First-principles data

NaClF6 [R-3m]
functional: PBEsol
remark: without LO-TO splitting
highest zone-center phonon: 618 cm-1

Sn2NiCoCa [I-4m2]
functional: PET-OMat-S (machine-learned potential)
remark: without LO-TO splitting
highest zone-center phonon: 231 cm-1

Mg2Hg2S3Te [R3m]
functional: r2SCAN
remark: without LO-TO splitting
highest zone-center phonon: 371 cm-1

Sn3Pd4Hf [R-3m]
functional: PBEsol
remark: without LO-TO splitting
highest zone-center phonon: 172 cm-1

Cs2CuIrCl6 [Fm-3m]
functional: SevenNet-l3i5 (machine-learned potential)
remark: without LO-TO splitting
highest zone-center phonon: 264 cm-1

PtRuLaSi2 [P4/nmm]
functional: PBEsol
remark: without LO-TO splitting
highest zone-center phonon: 373 cm-1

NiPd2TiGe2 [P-4m2]
functional: SevenNet-l3i5 (machine-learned potential)
remark: without LO-TO splitting
highest zone-center phonon: 272 cm-1

ordered MnCoPdGa0.5Al0.5 [P-4m2]
functional: PET-OMat-S (machine-learned potential)
remark: without LO-TO splitting
highest zone-center phonon: 305 cm-1

CoIrTi4 [P4/mmm]
functional: SevenNet-0 (machine-learned potential)
remark: without LO-TO splitting
highest zone-center phonon: 247 cm-1

hexagonal lithium iodate, +2% uniaxial strain along [0001]
functional: PBEsol
remark: without LO-TO splitting
highest zone-center phonon: 778 cm-1
experiment: unstrained LiIO3 (P63): highest zone-centre phonon 848 cm⁻¹ (single crystal, E1 polar mode, Raman)

SnPt2Ca5 [I4/mcm]
functional: SevenNet-l3i5 (machine-learned potential)
remark: without LO-TO splitting
highest zone-center phonon: 194 cm-1

AgHg3 [Pmm2]
functional: PBEsol
remark: without LO-TO splitting
highest zone-center phonon: 114 cm-1

CdHfPd2 [Fm-3m]
functional: HSE06
remark: without LO-TO splitting
highest zone-center phonon: 157 cm-1

ordered Ge0.75Si0.25 [P21/m], -1% biaxial strain in the (001) plane
functional: PBEsol
remark: without LO-TO splitting
highest zone-center phonon: 471 cm-1

ordered Sc1.5In0.5N [P63/mmc]
functional: PET-OMat-S (machine-learned potential)
remark: without LO-TO splitting
highest zone-center phonon: 529 cm-1

Ni7Pt2Pd2 [C2/m]
functional: PET-OMat-S (machine-learned potential)
remark: without LO-TO splitting
highest zone-center phonon: 250 cm-1

FeCoPtNi5 [Pmm2]
functional: PET-OMat-S (machine-learned potential)
remark: without LO-TO splitting
highest zone-center phonon: 267 cm-1

Cd5SeTe4 [I-4]
functional: MACE-MPA-0 (machine-learned potential)
remark: without LO-TO splitting
highest zone-center phonon: 158 cm-1

La3RuSn [Fmmm]
functional: PET-OMat-S (machine-learned potential)
remark: without LO-TO splitting
highest zone-center phonon: 160 cm-1

Sn2Zn3Se3Te2 [R-3m]
functional: PET-MAD-S 1.6 (machine-learned potential)
remark: without LO-TO splitting
highest zone-center phonon: 162 cm-1

SrLa4Mg [P4/mmm]
functional: r2SCAN
remark: without LO-TO splitting
highest zone-center phonon: 186 cm-1

Ag4Co3Sr2 [Fmmm]
functional: MACE-MPA-0 (machine-learned potential)
remark: not the ground state; without LO-TO splitting
highest zone-center phonon: 151 cm-1

ordered Cd0.5Hg0.5S0.5Se0.5 [P3m1], -2.4% biaxial strain in the (0001) plane
functional: MACE-MPA-0 (machine-learned potential)
remark: without LO-TO splitting
highest zone-center phonon: 235 cm-1

Mg3Pd4Cd2 [P-3m1]
functional: PBEsol
remark: without LO-TO splitting
highest zone-center phonon: 284 cm-1